Computed values

We ran harmonic transition-state theory on RPBE//rev-vdW-DF2 on the reaction N2H4* + F* → NH2NH* + HF* on Mo(110) (remark: a lower minimum lies just before the saddle) and found that its log₁₀(k_1/s⁻¹), forward step, per site with θ = 1 for each adsorbed reactant, T = 200 °C is 5.0, its log₁₀(k_1/s⁻¹), forward step, per site with θ = 1 for each adsorbed reactant, T = 300 °C is 6.3 and its log₁₀(k_1/s⁻¹), forward step, per site with θ = 1 for each adsorbed reactant, T = 400 °C is 7.2.
When the reaction Al(C2H5)* → Al* + C2H5* on Al/Ir-terminated IrAl(110) is calculated with harmonic transition-state theory on rev-vdW-DF2 (remark: this method missed its lab check on barriers; a much lower path may exist), the decadic logarithm of the forward rate coefficient in s⁻¹ at 200 °C is -3.5, the decadic logarithm of the forward rate coefficient in s⁻¹ at 300 °C is -0.8, the decadic logarithm of the forward rate coefficient in s⁻¹ at 400 °C is 1.2 and the log10 of the reverse reaction rate per site in s⁻¹ at unit coverages and 300 °C is 5.9.
When CNH(ads) → CN(ads) + H(ads) on Si-terminated C54-phase TiSi2(111) is calculated with harmonic transition-state theory on RPBE//rev-vdW-DF2 (remark: the surface itself rearranges), the decadic logarithm of the forward rate coefficient in s⁻¹ at 200 °C is 4.9, the decadic logarithm of the forward rate coefficient in s⁻¹ at 300 °C is 6.4, the decadic logarithm of the forward rate coefficient in s⁻¹ at 400 °C is 7.5 and the log10 of the reverse reaction rate per site in s⁻¹ at unit coverages and 300 °C is 5.4.
We ran harmonic transition-state theory on optB88-vdW//rev-vdW-DF2 on SiH2I* → SiH2* + I* on the Si-terminated NbSi2(10-12) surface (remark: the same calculation in rev-vdW-DF2 missed its lab check on barriers; a bond is so stretched that an adsorbate may be little more than its pieces; the saddle has no imaginary mode on a rigid slab) and found that its decadic logarithm of the forward rate coefficient in s⁻¹ at 200 °C is 12.2, its decadic logarithm of the forward rate coefficient in s⁻¹ at 300 °C is 12.2 and its decadic logarithm of the forward rate coefficient in s⁻¹ at 400 °C is 12.2.